| crystal | symmetry | case | method | remark | result | expt. |
|---|---|---|---|---|---|---|
| MgPt₃ | Cmmm, no. 65 | neutral Mg-on-Pt antisite defect (next to 2 Mg and 10 Pt), calculated in a cell of 32 atoms | PBEsol | - | density of states within about 0.4 eV of the Fermi energy 0.613 states/eV per atom | - |
| LaFBrI | R3m, no. 160 | S atom occupying an I lattice site, 1-in-7 replacement | optB88-vdW | doubtful: it includes the strain energy of another functional's geometry | energy of substitution 2.42 eV | - |
| Rh2ZnGe | P4/mmm | - | r²SCAN | - | E_form -0.49 eV/atom | - |
| La₅NS₄ | I4/mmm, no. 139 | - | r2SCAN+SOC | - | density of states within about 0.2 eV of the Fermi energy 0.444 states/eV per atom | - |
| Sc8Bi3AsTe4 | R-3m | S substituting for Te (site 1 of 2), 1 in 8 | r²SCAN | - | energy of substitution -0.27 eV | - |
| LiCeSn₂ (001) surface | Cmcm, no. 63 | 9.0 Å slab | PBEsol | - | electron work function 3.43 eV | - |
| IrCo₅Al₂ | Amm2, no. 38 | Pt atom occupying an Ir lattice site, 1-in-4 replacement | r²SCAN | - | energy of substitution -0.39 eV | - |
| Ti6CoNi2Pd3 | Cmmm | - | r2SCAN+rVV10 | - | density of states within about 0.4 eV of the Fermi energy 1.156 states/eV per atom | - |
| Cu₂AgInP₂O₈ | C2/m, no. 12 | - | HSE06 | - | mass density 5.161 g cm⁻³; average nearest-neighbor distance 1.687 angstrom; a 8.699 angstrom; unit-cell parameter b 5.497 angstrom; unit-cell edge length c 7.263 angstrom; cell angle beta (conventional cell) 90.66 ° | - |
| LiCaCoH6 | F-43m | (110) surface, 4.7 Å film | HSE06 | - | electron affinity 1.66 eV | - |
| SnZnSeTe | P6₃mc, no. 186 | two-dimensional crystal, 2L | r2SCAN+rVV10 | doubtful | ionization potential (IP) 6.20 eV | - |
| RbKAuBi | Ama2, no. 40 | Te atom occupying a Bi lattice site, 1-in-8 replacement | PET-OMat-S (machine-learned potential) | - | energy of substitution -0.79 eV | - |
| CsKNa₂Te₂ | C2/m, no. 12 | Hg atom occupying a Na lattice site, 1-in-8 replacement | vdW-DF2 | doubtful: the moment doesn't fit the electron count, so bands are partly filled on this k-mesh | total spin moment ms of the cell 0.524 μ_B; largest local spin magnetic moment μ_spin 0.123 μ_B | - |
| Ta9VGe6 | Amm2 | neutral Ta vacancy (next to 6 Ge, 7 Ta and 1 V), 32-atom cell, from the pure elements | r2SCAN+SOC | doubtful: it includes the strain energy of another functional's geometry | E_form 0.91 eV | - |
| La₂Rh₄CuSn₃ | P4̄m2, no. 115 | - | r²SCAN | - | a 4.367 angstrom; unit-cell edge length c 10.96 angstrom | - |
| Ba₃Au₄Cu₂ | C2/m, no. 12 | - | MACE-MPA-0 (machine-learned potential) | - | G_Hill 17.03 GPa; Hill-averaged Young's modulus 44.83 GPa; polycrystalline Poisson's ratio ν (Hill average) 0.316; longitudinal sound speed in the polycrystalline material 2.704 km/s; polycrystalline transverse sound velocity 1.402 km/s; elastic Debye temperature θD 153.4 K | - |
| In₇N₂PAs₄ | Imm2, no. 44 | - | LDA | doubtful: it includes the strain energy of another functional's geometry | E_form -0.11 eV/atom | - |
| Ru₂Ir₂CuAl₃ (101̄0) surface | R3̄m, no. 166 | 4.9 Å slab | PBEsol | - | average nearest-neighbor distance 2.498 angstrom; z_max − z_min of the slab's atomic positions 3.573 angstrom; smallest interatomic separation 2.442 angstrom | - |
| Pb₃Se₂Te | P3̄m1, no. 164 | neutral vacant Te site, 24-atom supercell, referenced to the pure elements | r²SCAN | - | E_form 2.43 eV | - |
| Pb₄SSe₂Te | P2/m, no. 10 | I atom occupying a Te lattice site, 1-in-4 replacement | PBEsol | - | energy of substitution -0.02 eV | - |
| Ba₄Au₃Zn | Pmm2, no. 25 | neutral Au-on-Zn antisite defect, calculated in a cell of 32 atoms | PBEsol | - | density of states within about 0.4 eV of the Fermi energy 0.729 states/eV per atom | - |
| LaTaO4 | I41/a | (101) surface, 4.9 Å film | HSE06 | - | theoretical Eg (direct) 5.713 eV | - |
| YNiSi | I4₁md, no. 109 | Co atom occupying a Ni lattice site, 1-in-10 replacement | PBEsol | - | energy of substitution 0.46 eV | - |
| Ti₄Co₃Pd (112̄0) surface | R3̄m, no. 166 | 4.2 Å slab | PBEsol | - | average nearest-neighbor distance 2.366 angstrom; z_max − z_min of the slab's atomic positions 2.212 angstrom; smallest interatomic separation 2.300 angstrom | - |
| CsCrTe₂ (112̄0) surface | R3̄m, no. 166 | 8.3 Å slab | LDA | - | largest local spin magnetic moment μ_spin 3.713 μ_B | - |
| CaZnIn | Pnma | - | r²SCAN | - | a 7.447 angstrom; unit-cell parameter b 4.680 angstrom; unit-cell edge length c 8.137 angstrom | - |
| YIn₃Te₄ | R3̄m, no. 166 | neutral vacant In site (site 1 of 2), 32-atom supercell, referenced to the pure elements | r2SCAN+SOC | doubtful: it includes the strain energy of another functional's geometry | E_form 0.75 eV | - |
| Mg₂GeO₄ (110) surface | Pbam, no. 55 | 8.9 Å slab | LAK | - | theoretical band gap 1.94 eV | Mg2GeO4 (spinel, Fd-3m): optical gap = 5.1 eV (film, spectroscopic ellipsometry) |
| MoVSe₄ | Pmma, no. 51 | Bi atom occupying a Se lattice site (next to 1 Mo and 2 V), 1-in-16 replacement | OFR2 | doubtful: it includes the strain energy of another functional's geometry | energy of substitution 1.80 eV | - |
| La₂BiS | R3̄m, no. 166 | Se atom occupying a S lattice site, 25% Se-doped | TASK | - | density of states within about 0.4 eV of the Fermi energy 0.422 states/eV per atom | - |
| Zr₃VC₂ | P6₃/mmc, no. 194 | - | HSE06 | not the ground state | density of states within about 0.4 eV of the Fermi energy 0.434 states/eV per atom; spin polarisation in the vicinity of the Fermi level -13.96 %; largest local spin magnetic moment μ_spin 2.210 μ_B | - |
| Sn5S6Se4 | - | N substituting for S (site 2 of 3) in a sheet, 1 in 12 | HSE06 | doubtful | electron affinity 5.14 eV | - |